1. CaAl2Te4 in P4/nbm, +0.5% biaxial strain in the (001) plane: LDA calculated band gap 1.21 eV
2. Al1 Cu1 Ru2 in P4/mmm, #123, on the lattice of Pt2CuAl: LAK calculated band gap 0.00 eV
3. Al1 Ba1 Cd1 in I4/mmm, #139: HSE06 calculated band gap 0.00 eV
4. Ca2 Mg2 S3 Se1 in Amm2, #38: HSE06 calculated band gap 3.64 eV
5. CsO4Br in F-43m, on the lattice of CsO4Cl: RS-DDH calculated band gap 7.99 eV
6. Br3 In1 in C2/m, #12: DD-RSH-CAM calculated band gap 5.13 eV
7. Mg2 O3 Zn1 in I4/mmm, #139, +1.2% uniaxial strain along [110]: PBE0 calculated band gap 4.99 eV
8. As1 In4 N3 in P3m1, #156, -3.6% uniaxial strain along [0001]: HSE06 calculated band gap 0.00 eV
9. Ge1 Pt1 Si1 in Pmn21, #31: HSE06 calculated band gap 0.00 eV
10. Hf1 Na2 O6 S1 in R-3, #148: BLYP calculated band gap 3.23 eV
11. GeSi5 in I-4m2, -3% uniaxial strain along [110], other dimensions held: HSE12s calculated band gap 0.69 eV
12. Cd3 Hg1 S4 in R3m, #160, on the lattice of HgZn3S4: PBEsol calculated band gap 0.71 eV
13. Cr1 Ge1 in P213, #198, +1.5% biaxial strain in the (001) plane: HISS calculated band gap 0.00 eV
14. Ag1 Li3 O6 Sn2 in P21, #4: CAM-B3LYP calculated band gap 4.83 eV
15. Be1 Cd3 Te4 in I-42m, #121: r2SCAN calculated band gap 1.65 eV
16. zinc-blende SiGe in F-43m, +4.5% shear strain between [001] and [110]: HSE06 calculated band gap 0.85 eV; vs measured: Si0.5Ge0.5 (alloy, amorphous): optical gap 1.43 eV (film, hydrogenated a-Si,Ge:H, about 50 at.% Ge, magnetron sputtered, Tauc plot)
17. Ba4 S5 Se1 in Cm, #8: LDA calculated band gap 1.61 eV
18. Au2PbSb2 in C2/m: HSE06 calculated band gap 0.00 eV
19. Ga2 Se2 Te2 Zn1 in C2, #5: HSE06 calculated band gap 1.73 eV
20. C2 Mo2 Zr1 in Immm, #71: PBEsol calculated band gap 0.00 eV
21. Mo5 W1 in P-3m1, #164: LDA calculated band gap 0.00 eV
22. Al6 As1 P5 in C222, #21, +2.4% uniaxial strain along [010]: r2SCAN calculated band gap 1.75 eV
23. BaCu2O2 in I41/amd: EV93 calculated band gap 1.49 eV
24. C1 Si1 in P-6m2, #187, -2% uniaxial strain along [0001]: HSE12 calculated band gap 2.77 eV; vs measured: unstrained C1 Si1 (hexagonal, c = 1.5117 nm, P63mc): band gap 2.86 eV (300 K)